Calculated properties

Calculations on the beryllium cadmium telluride BeCd$_2$Te$_3$ (Cmc2$_1$) with HSE06 hybrid DFT yield a calculated energy band gap of 2.26 eV.
Calculations on TaMnTe4 (P2/m) with DFT-LDA (remark: doubtful: it includes the strain energy of another functional's geometry) yield an E$_{form}$ of -0.09 eV atom⁻¹.
With r2SCAN meta-GGA, we obtain for the scandium gold sulfide Sc$_5$AuS$_8$ (F-43m) a lowest q = 0 optical phonon frequency ν$_{opt}$ (minus sign if imaginary) of 51.49 1/cm, a lattice thermal conductivity (κ$_{xx}$ + κ$_{yy}$ + κ$_{zz}$)/3 at room temperature of 0.896 W/mK and an average κ$_L$ at room temperature (isotopically pure) of 0.897 W/mK.
With DFT (PBEsol), we obtain for KNaOsO4 (I-4) a static ε$_r$ of 5.2.
With HSE06 hybrid DFT, we obtain for Mg7Se6Te (R3m) a calculated E$_g$^dir of 2.353 eV and a hole effective mass m$_h$* harmonically averaged over directions of 0.505 m_0.
With r2SCAN-L, we obtain for the lanthanum carbide La$_2$C (P-3m1) a mean density of states in a window of roughly ±0.2 eV centred on E$_F$ of 0.737 states/eV per atom and a mean Fermi speed of 3.123 10⁵ m/s.
With r2SCAN meta-GGA, we obtain for CsAgLi2Sn2S4 (Cm) a lowest q = 0 optical phonon frequency ν$_{opt}$ (minus sign if imaginary) of 32.18 1/cm, an ε$_∞$ (isotropic average) of 4.919 and an orientationally averaged refractive index in the long-wavelength limit of 2.218.
Calculations on the Ag-Sc-Pd compound Ag$_2$ScPd$_2$ (C2/m) with HSE06 hybrid DFT yield a volume of 17.0 Å³/atom.
Calculations on SrPbO$_3$ (strontium plumbate) (I4/mcm) with HSE06 hybrid DFT yield a maximum phonon frequency at Γ (simulation cell) of 680.3 1/cm.
With DFT (PBEsol), we obtain for TiSiC$_2$ (P3m1) (P = 6 GPa) a calculated E$_g$^dir of 1.027 eV.
Calculations on the Nb-Pt compound NbPt$_2$ (Fd-3m) with PBEsol+DMFT yield a largest long-lived d-shell local moment in the paramagnetic state of 0.329 μB, a maximum equal-time d-shell moment of 1.800 μB and a quasiparticle mass renormalization of 1.169.
Calculations on the Mg-La-Cu compound MgLaCu$_2$ (P6$_3$/mmc) with r2SCAN meta-GGA yield a mean density of states in a window of roughly ±0.2 eV centred on E$_F$ of 0.713 states/eV per atom.